Simulation summary

r²SCAN gives tetragonal Ag4Au(110) surface (I4/mmm, tetragonal) (8.1 Å film) (remark: doubtful) a density of states within about 0.2 eV of the Fermi energy of 0.297 states/eV per atom.

r2SCAN+D3(BJ) predicts that F at the O position (next to 1 Ge and 1 Si) in monoclinic GeSiN2O (Pc, monoclinic) (1 in 8) (remark: doubtful: it includes the strain energy of another functional's geometry) has an energy of substitution of 1.37 eV.

LDA gives rhombohedral ZnHgO2(11-20) surface (R-3m, rhombohedral) (8.0 Å film) (remark: doubtful: it includes the strain energy of another functional's geometry) a surface energy of 0.68 J m⁻².

r²SCAN gives Hg substituting for In (next to 4 As) in In5NAs4 (I-4) (1 in 20) an a of 9.259 angstrom, a c lattice constant of 5.898 angstrom, an average nearest-neighbor distance at the 4-coordinate dopant site of 2.625 angstrom and a per-atom volume change ΔV/V_0 of -0.053 %.

BEEF-vdW predicts that L21 AlCo2Mn(110) surface (6.0 Å film) has a density of states within about 0.2 eV of the Fermi energy of 0.838 states/eV per atom, a spin polarization around the Fermi energy of 10.95 % and a largest single-site spin moment (m_max) of 3.174 μ_B.

M11-L gives a neutral Rh antisite on the Ge site in rhombohedral Al4RhYGe2 (R-3m, rhombohedral) (32-atom cell) a density of states within about 0.4 eV of the Fermi energy of 0.303 states/eV per atom.

PBEsol predicts that cubic InCu2Mg (Fm-3m, cubic) has a density of states within about 0.2 eV of the Fermi energy of 0.216 states/eV per atom, a Fermi velocity averaged over the Fermi surface of 12.47 10⁵ m/s, a Hill-averaged shear modulus G_H of 38.47 GPa, a VRH-averaged elastic modulus E of 101.6 GPa, a C11 of 112.8 GPa and a C12 of 85.19 GPa.

rev-vdW-DF2 predicts that monoclinic SiGe2Sb3Te9 (Cm, monoclinic) has a density of states within about 0.4 eV of the Fermi energy of 0.484 states/eV per atom and an E_mix (ref. GeSbTe3 and SiSbTe3, both R3m) of -2.662 meV/atom.

HSE06 predicts that Sn at the Bi position (site 2 of 2) in rhombohedral InBi2ScO6 (R3, rhombohedral) (1 in 8) has an energy of substitution of 0.59 eV.

HSE06 predicts that monoclinic CrNa3SiCO7 (P21/m, monoclinic) has a magnetization M of 0.23 μ_B/atom.

r²SCAN predicts that a neutral Sc vacancy (next to 6 Ag, 2 Cu and 6 Sc) in Sc6Ag5Cu (Immm) (24-atom cell) has a density of states within about 0.4 eV of the Fermi energy of 0.817 states/eV per atom.

N12 predicts that hexagonal Ta3S4(0001) surface (P63/m, hexagonal) (6.6 Å film) has a work function of 4.12 eV.

PBEsol predicts that Sn at the Sb position in monoclinic AlIn2P2Sb (Cm, monoclinic) (1 in 5) (remark: doubtful) has a net μ_spin per cell of 0.120 μ_B and a largest single-site spin moment (m_max) of 0.011 μ_B.

HSE06 gives the (110) surface of SnGe3 (Pmm2) (10.6 Å film, hydrogen-capped) an electron affinity χ of 3.42 eV.

PBEsol gives monoclinic Al3Ga2BSb4As2 (Cm, monoclinic) a formation energy of -0.03 eV atom⁻¹.

HSE06 predicts that a neutral Sr-on-Pb antisite in SrYPb6 (Fm-3m) (32-atom cell, from the pure elements) (remark: doubtful: it includes the strain energy of another functional's geometry) has an E_form of -0.24 eV.